MoF6 adsorbed on Mo(110) precovered with 5.3 NH per nm², 1.12 nm² cell by rev-vdW-DF2 (remark: the layer rearranges into a higher form than its reference, and a lower one may exist) => smallest bond length between F of the adsorbate and Mo of the surface 2.11 Å, length of the longest Mo-F bond within the adsorbed species 2.08 Å